First-principles data

r2SCAN meta-GGA gives Ca₂Si₅N₈ (P2₁) a formation energy from the elements of -1.38 eV atom⁻¹.

r2SCAN meta-GGA predicts that CaRhAg (Imma) has a formation energy from the elements of -0.31 eV atom⁻¹.

r2SCAN+rVV10 gives (H₃O)ClO₄ (P2₁/c) a formation energy from the elements of -0.52 eV atom⁻¹. Experiment gives (H3O)ClO4 (orthorhombic, Pnma) a formation enthalpy of -0.4401 eV/atom (298 K).

r2SCAN meta-GGA predicts that YPt₉Ga₂ (P4/mmm) has a formation energy from the elements of -0.65 eV atom⁻¹.

r2SCAN+rVV10 gives CdSb6S8I4 (P-1) a formation energy from the elements of -0.41 eV atom⁻¹.

r2SCAN meta-GGA predicts that Sc₄W₂Ge₃C₃ (C2/c) has a formation energy from the elements of -0.66 eV atom⁻¹.

r2SCAN meta-GGA gives LaCu₂SiP (I4mm) a formation energy from the elements of -0.72 eV atom⁻¹.

r2SCAN+rVV10 predicts that BaAtF (P4/nmm) has a formation energy from the elements of -3.09 eV atom⁻¹.

r2SCAN+rVV10 predicts that C18H12 (P21/c) has a formation energy from the elements of 0.07 eV atom⁻¹.

r2SCAN meta-GGA gives Sc₈Sb (I4/mmm) a formation energy from the elements of -0.20 eV atom⁻¹.

r2SCAN meta-GGA gives La₃Cu₂Zn₂Si₄ (Immm) a formation energy from the elements of -0.65 eV atom⁻¹.

r2SCAN meta-GGA predicts that Cs₂Pu₂F₇ (Cmmm) has a formation energy from the elements of -3.56 eV atom⁻¹.

r2SCAN+rVV10 gives Na₃SnCl₆ (R3) a formation energy from the elements of -1.72 eV atom⁻¹.

r2SCAN+rVV10 gives WMo₃Se₄S₄ (P6̄m2) a formation energy from the elements of -0.83 eV atom⁻¹.

r2SCAN+rVV10 predicts that Ti₄NbTe₈ (C2/m) has a formation energy from the elements of -0.78 eV atom⁻¹.

r2SCAN meta-GGA predicts that Pd₂RhSb (F4̄3m) has a formation energy from the elements of -0.31 eV atom⁻¹.

r2SCAN meta-GGA predicts that Ca₄InGeN₂ (Amm2) has a formation energy from the elements of -0.82 eV atom⁻¹.

r2SCAN+rVV10 gives C₄H₁₀Cl₄O₂W (Cc) a formation energy from the elements of -0.53 eV atom⁻¹.

r2SCAN+rVV10 gives CsRbZn2Sb2 (P-3m1) a formation energy from the elements of -0.50 eV atom⁻¹.

r2SCAN meta-GGA predicts that La2CuAlSe5 (Cmc21) has a formation energy from the elements of -1.61 eV atom⁻¹.

r2SCAN+U predicts that Li₂MnSn₃O₈ (R3̄m) has a formation energy from the elements of -2.02 eV atom⁻¹.

r2SCAN+rVV10 predicts that C₁₀H₁₄F₃NO₃S (P2₁) has a formation energy from the elements of -0.47 eV atom⁻¹.

r2SCAN meta-GGA predicts that SrCa₂Al₆ (P6/mmm) has a formation energy from the elements of -0.26 eV atom⁻¹.

r2SCAN meta-GGA predicts that ScCoAs (P21/m) has a formation energy from the elements of -0.91 eV atom⁻¹.

r2SCAN+rVV10 predicts that RbAgPdCl6 (P312) has a formation energy from the elements of -0.99 eV atom⁻¹.

r2SCAN+rVV10 gives Tl₂AgBr₂Cl₂ (Pmm2) a formation energy from the elements of -0.79 eV atom⁻¹.

r2SCAN meta-GGA gives FrLiCm₂O₄ (Cmcm) a formation energy from the elements of -2.79 eV atom⁻¹.

r2SCAN meta-GGA predicts that Ca₃Cu₂O₄F₂ (I4/mmm) has a formation energy from the elements of -2.55 eV atom⁻¹.

r2SCAN+rVV10 predicts that Ca₈Bi₄H₂O (I4/mmm) has a formation energy from the elements of -1.33 eV atom⁻¹.

r2SCAN meta-GGA gives PdSnAs (F-43m) a formation energy from the elements of -0.21 eV atom⁻¹.

r2SCAN meta-GGA predicts that CaFeCoGe2 (I-4m2) has a formation energy from the elements of -0.32 eV atom⁻¹.

r2SCAN meta-GGA gives BaAg₂Zn₃ (C2/m) a formation energy from the elements of -0.15 eV atom⁻¹.